Simulation summary

Crystal	Space group	System	Functional	Result
LuSc2N3	C2/m, No. 12	-	GGA-PBE	calculated HOMO-LUMO energy gap ΔE_HL 0.000 eV
D019 WCo3	P63/mmc	(0001) surface, 6.1 Å film	PET-OMat-S (machine-learned potential)	surface energy σ 2.67 J/m^2